DFT results

gaseous AlMe2(NEtMe)⁻, doublet, anion of: (ethylmethylamido)dimethylaluminium by ωB97X-D3(BJ) (remark: the ion is at best metastable) -> Al-C distance (center to ligand) 2.005 Å, Al-N distance 1.854 Å, C-Al-C angle 113 degrees, C-Al-N angle 110 degrees